DFT results

When a 2D sheet of ordered ZrSe1.5Te0.5 (space group C2/m) (1L) is calculated with PET-OMAD-S (machine-learned potential) (remark: doubtful: it includes the strain energy of another functional's geometry), the energy of formation is -1.20 eV per atom.
We ran rSCAN on Hg2MgBe2Se3Te2 (space group Cm) and found that its energy of formation is -0.55 eV per atom.
We ran r2SCAN+D3(BJ) on ZnBi2O6 (space group P-31m) and found that its energy of formation is -0.98 eV per atom.
We ran AM05 on A15 Mo3Pt (space group Pm-3n) (remark: doubtful: it includes the strain energy of another functional's geometry) and found that its energy of formation is -0.13 eV per atom.